DFT results

| crystal | space group | method | remark | formation energy per atom [eV per atom] | experimental value |
|---|---|---|---|---|---|
| BaIrGe2 | R-3m | DFT (r2SCAN) | - | -0.60 | - |
| TaVGe | P4/nmm | MACE-MPA-0 (machine-learned potential) | - | -0.36 | - |
| Ti4Pd | I4/mmm | optB86b-vdW | - | -0.24 | - |
| ZrMoTi2Si4 | Pm | hybrid DFT (HSE06) | doubtful: it includes the strain energy of another functional's geometry | -0.70 | - |
| BaVPO6 | P312 | MS1 | - | -2.53 | - |
| InAgSe2 | P2/m | DFT (r2SCAN) | - | -0.47 | InAgSe2 (I-42d): formation enthalpy -241.8 kJ/mol |
| BiAlPAs | P-4m2 | DFT (PBEsol) | - | 0.02 | - |
| SrRh2Zn | R-3m | vdW-DF-cx | doubtful: it includes the strain energy of another functional's geometry | -0.23 | - |
| molybdenum(VI) dichloride dioxide | Pmc2_1 | DFT (r2SCAN) | doubtful: it includes the strain energy of another functional's geometry | -1.64 | MoO2Cl2 (phase not stated): formation enthalpy -171.4 kcal/mol (298 K) |
| Mg2PtAg | P4/mmm | DFT (PBEsol) | - | -0.52 | - |
| LaIrSiO | P4/nmm | DFT-LDA | - | -2.02 | - |
| YAu2Sn | I4/mmm | r2SCAN+SOC | - | -0.71 | - |
| AuAg | Pmmn | DFT (PBEsol) | - | -0.04 | Ag0.5Au0.5 (alloy, Fm-3m): formation enthalpy -0.95 kcal/mol (solid solution) |
| Ba2SrCaC4O12 | Pm | SevenNet-l3i5+D3(BJ) (machine-learned potential) | - | -2.34 | - |
| LuCuSn | P6_3mc | DFT (PBEsol) | - | -0.59 | - |
| Pt5InP | P4/mmm | DFT (PBEsol) | - | -0.47 | - |
| MgIn2HfO6 | R3 | MACE-MPA-0 (machine-learned potential) | - | -2.50 | - |
| Ti3Mo2 | R-3m | r2SCAN-L | - | -0.11 | - |
| Rb2MgH4 | I4/mmm | DFT (r2SCAN) | - | -0.33 | - |
| SnSi2 | I4_1/amd | SCAN | - | 0.17 | - |
| NbTa2Mo | F-43m | DFT (r2SCAN) | - | -0.05 | - |
| Zr4RuCu | P4/mmm | revTPSS | - | -0.25 | - |
| NaHgBiBr3Cl3 | P1 | SOGGA | doubtful: it includes the strain energy of another functional's geometry | -0.99 | - |
| Ag4Pt2GaSi | P-6m2 | DFT (PBEsol) | - | -0.17 | - |
| MnRhPtIn | F-43m | DFT (r2SCAN) | - | -0.59 | - |
| Ti2NbAl5 | I4/mmm | DFT (PBEsol) | - | -0.40 | - |
| Cu2In4SbPTe4 | C222 | BEEF-vdW | - | -0.22 | - |
| yttrium indium oxide | Pna2_1 | DFT (PBEsol) | - | -2.60 | - |
| Ga5N2As3 | I-4m2 | r2SCAN+D3(BJ)-ATM | - | -0.29 | - |
| TiTa2AlC2 | P6_3/mmc | optPBE-vdW | - | -0.74 | - |
| GaAlIn2N4 | Pc | DFT-LDA | doubtful: it includes the strain energy of another functional's geometry | -0.73 | - |
| Ge2Te3 | P-31m | rVV10 | - | -0.03 | - |